m-ZrO₂, V_O-La_Zr complex, charge -1, on the O site with 3 Zr at 2.05 to 2.16 Å, atom: O with 2 Zr at 1.99 to 2.10 Å and 1 La at 2.25 Å, 2.3 Å from the defect by PBEsol ΔSCF on r2SCAN geometries (remark: such values missed their lab check) -> O 1s binding energy shift with respect to the corresponding site in the pristine bulk -0.47 eV, O 1s XPS chemical shift vs. the mean of all oxygen sites in the defect-free crystal -0.69 eV
ordered Hf₀.₅Zr₀.₅O₂ (space group Pc), Ti_Hf-La_Hf complex, an ordered alloy, in its lowest form at each charge by DD-r2SCAN (remark: the pair may not be bound; not checked against measurements) -> double acceptor level (−1/−2) above E_v 4.33 eV, d(E_T − E_V)/dp, -1/-2 level 20 meV/GPa, rate of change with pressure of E_C − E_T for the (-1/-2) level -6 meV/GPa
amorphous In-Ga-Zn oxide (In:Ga:Zn = 4:2:3), O atom (neighbours In at 2.11 Å (which has 5 O), In at 2.11 Å (5 O), In at 2.12 Å (5 O); 2.59 Å from the defect) at an O vacancy (charge +2; the missing O was bonded to 4 In; nearest metals In at 2.3 Å, In at 2.5 Å, In at 2.6 Å, Zn at 3.2 Å and In at 3.4 Å) by r2SCAN with a full core hole (remark: such values missed their lab check; a learned potential made the glass) -> shift in the O K-edge absorption threshold with respect to the same atom without the defect 0.01 eV, shift in the center of gravity of the O K-edge absorption relative to the same atom without the defect -0.05 eV
ZnSe, vacancy on the Zn sublattice, charge -2, no free-carrier scattering by PBEsol (partly with r2SCAN force constants) + T-matrix and Boltzmann transport (remark: the same calculation in r2SCAN missed its lab check on dopants that give free carriers; the defect's scattering is probably a little low; a lower structure may have been missed; this charge state may not be the stable one) -> defect concentration for a 10% reduction in lattice thermal conductivity at room temperature 1.1e+19 cm^-3, defect concentration for a 50% reduction in lattice thermal conductivity at room temperature 1.8e+20 cm^-3
bare Ru(0001), C atom (in C9H15Pt; bonded to H, 2 C and Pt, and to Ru of the surface; C-C 1.46 to 1.48 Å, C-Pt 2.42 Å, C-surface Ru 2.24 Å; one of 2 alike) of the adsorbed product of the step Pt(MeCp)Me3 → C9H15Pt* + H* (Pt(MeCp)Me3 dissociates at a C-H bond of the ring's methyl), coverage 0.99 per nm² by r2SCAN ΔSCF on r2SCAN+rVV10 geometries (remark: not checked against measurements; the product may have lower forms) -> core-level C 1s binding-energy shift (relative to C bonded to H, 2 C and Pt in gaseous Pt(MeCp)Me3, C-C 1.43 Å, C-Pt 2.33 Å, after adding the adsorbate-free surface's work function) -0.30 eV, initial-state part of the C 1s shift (relative to C bonded to H, 2 C and Pt in gaseous Pt(MeCp)Me3, C-C 1.43 Å, C-Pt 2.33 Å, after adding the adsorbate-free surface's work function) 1.93 eV, final-state (screening) part of the C 1s shift (relative to C bonded to H, 2 C and Pt in gaseous Pt(MeCp)Me3, C-C 1.43 Å, C-Pt 2.33 Å, after adding the adsorbate-free surface's work function) -2.23 eV
the aqueous conversion of [Mn(C2H4NO2)2(H2O)2] (distorted octahedral, sextet, ligand bound by 2 amine N and 2 carboxyl O) to [Mn(C2H4NO2)2(H2O)3] (octahedral, sextet, ligand bound by 1 amine N and 2 carboxyl O), balanced by liquid water; ligand, in any protonation state: glycinate by LC-ωPBE-D3(BJ)/SMD//B3LYP-D4 with no outer waters (remark: not checked against measurements) -> standard Gibbs free energy change at 25 °C 24.4 kJ/mol
H-covered Ge(111), reaction GeCl2(g) + H* → GeHCl2* (insertion in a surface bond) at a surface Ge atom, 1.25 nm² cell by r2SCAN+rVV10 (remark: not checked against measurements) -> energy barrier measured from the adsorbed state 1.01 eV, saddle-point energy relative to the separated reactants 0.49 eV, reverse barrier 1.64 eV, overall reaction barrier, maximum energy rise from any state to a subsequent state 1.01 eV
gas-phase formation of WH₄(O) and SiH₃Cl from WH₃(O)Cl and SiH₄ via ligand exchange by transition-state theory with Eckart tunneling on CCSD(T)//ωB97X-D3(BJ) (remark: not checked against measurements; its basis overbinds saddles with such heavy atoms, so the barrier is probably too low) -> log10 of the high-pressure-limit rate constant (cm³ molecule⁻¹ s⁻¹) at 100 °C -24.7, log10 of the high-pressure-limit rate constant (cm³ molecule⁻¹ s⁻¹) at 200 °C -22.1, log10 of the high-pressure-limit rate constant (cm³ molecule⁻¹ s⁻¹) at 300 °C -20.6, log10 of the high-pressure-limit rate constant (cm³ molecule⁻¹ s⁻¹) at 400 °C -19.5
amorphous In-Zn-O with In:Zn = 1:5, H atom (neighbours Zn at 1.71 Å (which has 4 O), In at 1.90 Å (4 O); nearest O at 2.39 and 2.54 Å) at interstitial H (charge -1; as H on metal; nearest metals Zn at 1.7 Å, In at 1.9 Å, In at 2.8 Å, Zn at 2.8 Å and Zn at 2.9 Å) by LAK on r2SCAN geometries (remark: such values missed their lab check, which had only other elements; a learned potential made the glass; usually not the lowest form at this charge) -> quadrupolar coupling C_Q(²H) 0.058 MHz, η_Q 0.23
monoclinic HfO₂ (space group P2₁/c), Fᵢ-S_O complex, charge 0, spin 1/2, on the O site with 3 Hf at a mean 2.08 Å, about C1 symmetry, nucleus: Hf with 7 O at 2.04 to 2.24 Å, 4.08 Å from the atom with the most spin by PBEsol on HSE06 geometries (remark: this charge is never the stable one) -> net unpaired spin inside the atomic Voronoi polyhedron 0.009 electrons
3-atom Ni cluster on the bare TiC(100) surface, unreacted with the surface by RPBE (remark: the same calculation in r2SCAN+rVV10 missed its lab check) -> heaped or upright minus flat-lying energy difference 1.29 eV
Si₃H₈* on Si-terminated C54-TiSi₂(111) precovered by I* at 5.9 nm⁻², 1.36 nm² cell by r2SCAN+rVV10//rev-vdW-DF2 (remark: the same calculation in rev-vdW-DF2 missed its lab check on clean surfaces; it may split as it lands; the layer has a lower arrangement that the search missed) -> adsorption energy E_ads (negative = bound) -0.45 eV
GaAs, Crᵢ defect, in the lowest form on its migration path by DFT-r2SCAN (remark: this method missed its lab check) -> ΔV_rel (q = +1, E_F = E_V) 13.9 Å^3, relaxation volume (charge state +1, electron reservoir at the CBM) 31.6 Å^3
single Mo atom adsorbed on a pseudomorphic Ag bilayer on Pt(111) by r2SCAN+rVV10 (remark: not checked against measurements; the slab's magnetism may be an artefact; the added element's arrangement is assumed) -> E_a for hopping along the fast-diffusion direction 0.019 eV
gas-phase ligand exchange Si(CH₃)₃(N(CH₃)₂) + GeH₄ → SiH(CH₃)₃ + GeH₃N(CH₃)₂ by r2SCAN-D4//ωB97X-D3(BJ) (remark: not checked against measurements) -> enthalpy of reaction at 298 K 58.2 kJ/mol
α-quartz SiO₂, Ge_Si-Al_Si complex, net spin 2 μB at charge +1 and 1 μB at charge 0, in a metastable form at charge +1 by DFT-r2SCAN (remark: the pair isn't bound at some charges; one charge would lose its carrier to a band; depends on the cell's size; this method missed its lab check) -> donor level (+1/0) above E_v -0.21 eV, donor level (+1/0) below E_c 6.82 eV
amorphous In-Ga oxide (In:Ga = 1:5), O atom (bonded to 1 In and 2 Ga; 3.17 Å from the defect) at interstitial H (charge +1; as a hydroxyl; nearest metals Ga at 2.3 Å, Ga at 2.5 Å, In at 2.8 Å, Ga at 2.8 Å and In at 3.3 Å) by DFT-r2SCAN (remark: such values missed their lab check; a learned potential made the glass; includes a lasting rearrangement of the glass) -> C_Q (e²qQ/h) of ¹⁷O 6.17 MHz, η_Q 0.73
aqueous-phase scission of the gallium–phosphorus bond in Ga(OH)₂(H₂O)-PH₂ (a molecular model for GaP) by HF, 3 further explicit waters, etchant at 1 mol/L, an alternative to the lowest path found, a path on which the metal first binds the new group by r2SCAN-D4/SMD//B3LYP-D4 (remark: this method missed its lab check; the metal has fewer neighbors than in many solids, so may react far more easily than its film; the metal may hold too few waters; ωB97M-V's barriers on metals are below measured ones) -> activation free energy at 25 °C (largest rise from the reactants or any earlier minimum) 59.3 kJ/mol
Ni growth on Ni(111) by thermal ALD, half-cycle A: Ni(CH₂CHCH₂)₂, half-cycle B: H₂, doses: 10 Pa for 2 s then 100 Pa for 10 s, with 5 s purges by a mean-field microkinetic model on rev-vdW-DF2 (worse than guessing on published processes) (remark: this model missed its lab check; the model has no sink for the precursor's carbon, so any that stays limits growth; no sign that the precursor is stable; the precursor may go on decomposing, so the real window may end far lower; the film may be impure; by-products leave only because the model's crowding weakens their binding) -> upper temperature limit of the ALD window (scanned from 50 to 400 °C) 250 °C
an As vacancy near the interface of HfO2 on GaAs(110), 5.0 Å into the GaAs from interface 1, the upper (110) face of GaAs against HfO2, at a site bonded to 4 Ga by DFT-HSE06 (remark: one site in one model; one charge is only metastable; this method missed its lab check) -> E(+2/+1) − E_V, with E_V of amorphous HfO₂ 3.12 eV, (+2/+1) charge transition level below the CBM of amorphous HfO₂ 2.44 eV
Sc(acac)3 adsorbed on Al/Sc-terminated Al3Sc(111) precovered with 4.9 CH3 per nm², 2.03 nm² cell, acac: acetylacetonate by rev-vdW-DF2 -> net atoms-in-molecules (AIM) charge of the adsorbate -3.07 e, adsorption-induced work function change -0.60 eV, highest unscaled harmonic adsorbate frequency ω_max 3112 1/cm
gaseous Co(SiHCl2)(acac), acac: acetylacetonate by PBE0-D3(BJ)//ωB97X-D3(BJ) -> doublet–quartet gap, E_doublet − E_quartet 40.1 kJ/mol
F-43m phase of SiGe with Be-for-Si substitution at 6.25% of the Si positions (doping level 1.5×10²¹ cm⁻³), ordered alloy, periodic array of neutral dopants, at the undoped r2SCAN lattice, no spin-orbit coupling by LAK on r2SCAN geometries (remark: not checked against measurements) -> E_V − E_F (undoped host with the same number of holes in jellium) 0.655 eV
a-Ga₂O₃, Ga atom (bonded to 5 O; 3.65 Å from the defect) at an O vacancy holding one H (charge +1; as H on metal; the missing O was bonded to 3 Ga; nearest metals Ga at 1.7 Å, Ga at 1.9 Å, Ga at 2.8 Å, Ga at 2.9 Å and Ga at 3.2 Å) by DFT-r2SCAN (remark: not checked against measurements; a learned potential made the glass; without the cell's charged background, about 0.2 eV higher per unit of positive charge; with the core hole its sign may differ) -> initial-state contribution to the Ga 1s binding energy shift from the average over Ga atoms in the defect-free film -0.15 eV, ΔE_B(Ga 1s, initial state) with respect to the same site in the defect-free cell 0.01 eV